freestanding ZrO2 membrane with (100) faces and 6 cation layers, derived from the polar oIII polymorph (Pca2_1), polar axis c, 1×2 cell, bare, doped with 1 N for O and 1 F for O per 51 Å² cell, dopants in the middle layers by PBEsol on r2SCAN+rVV10 geometries (remark: not checked against measurements; the doped film is only metastable) → solution energy (taking up HF and NH3 and giving off H2O) 1.762 eV per N, magnitude of the change on doping in the vacuum-level step 0.12 eV
unsupported ultrathin film of rutile-phase TiO2 (P42/mnm) consisting of 6 cation planes parallel to (110), 2×1 cell, bare, doped with 2 N for O and 1 O vacancy per 38 Å² cell, dopants in the second cation layer by LDA on r2SCAN+rVV10 geometries (remark: not checked against measurements) → solution energy (taking up NH3 and giving off H2O) 2.863 eV per N, change on doping in the vacuum-level step (face near the dopants minus far face) -0.85 eV